First-principles data

With DFT-PBEsol, we obtain for LiCuGa₂Se₄ [I4̄, no. 82] (remark: doubtful) a mean electronic relative permittivity of 8.436 and a long-wavelength refractive index (mean over directions) of 2.905.

With DFT (LDA), we obtain for BiGaO3 [Cm] (at 3 GPa) a mean electronic relative permittivity of 5.638 and a long-wavelength refractive index (mean over directions) of 2.374.

Calculations on KAuC2 [P42/mmc] with EV93 yield a mean electronic relative permittivity of 3.845, a long-wavelength refractive index (mean over directions) of 1.961 and a birefringence (extraordinary less ordinary index) of -0.376.

Calculations on Cu2CdSiS2Se2 [C2] with DFT-PBEsol (remark: doubtful) yield a mean electronic relative permittivity of 9.146 and a long-wavelength refractive index (mean over directions) of 3.024.

With AK13, we obtain for Al₃PAs₂ [P6₃mc, no. 186] a mean electronic relative permittivity of 7.024 and a long-wavelength refractive index (mean over directions) of 2.650.

With AK13, we obtain for Ba₂ZnTe₂F₂ [P4̄m2, no. 115] a mean electronic relative permittivity of 4.787 and a long-wavelength refractive index (mean over directions) of 2.188.

Calculations on KLiGa₂S₄ [I4̄, no. 82] with r2SCAN+D3(BJ) yield a mean electronic relative permittivity of 4.439, a long-wavelength refractive index (mean over directions) of 2.107 and a birefringence (extraordinary less ordinary index) of -0.054.

With DFT (r2SCAN), we obtain for K₂CaIBr₃ [Cm, no. 8] a mean electronic relative permittivity of 2.887 and a long-wavelength refractive index (mean over directions) of 1.699.

With PBEsol+U, we obtain for BaZnOTe [P63mc] a mean electronic relative permittivity of 6.052, a long-wavelength refractive index (mean over directions) of 2.460 and a birefringence (extraordinary less ordinary index) of -0.354.

Calculations on LaBiO₄ [I4₁/a, no. 88] (at the lattice parameters of LaSbO₄) with DFT-PBEsol (remark: doubtful) yield a mean electronic relative permittivity of 5.937 and a long-wavelength refractive index (mean over directions) of 2.437.

Calculations on Zr2Rh2AsP [P-4m2] with HLE16 (remark: doubtful) yield a mean electronic relative permittivity of 16.74 and a long-wavelength refractive index (mean over directions) of 4.092.

Calculations on AgCd2AlSe4 [I-42m] with DFT-PBEsol (remark: doubtful) yield a mean electronic relative permittivity of 7.706, a mean lattice thermal conductivity at 300 K of 2.323 W/(m K), a lattice thermal conductivity across the c axis at 300 K of 2.360 W/(m K), a lattice thermal conductivity along the c axis at 300 K of 2.249 W/(m K), a mean lattice thermal conductivity at 300 K with a single isotope of each element of 2.336 W/(m K) and a long-wavelength refractive index (mean over directions) of 2.776.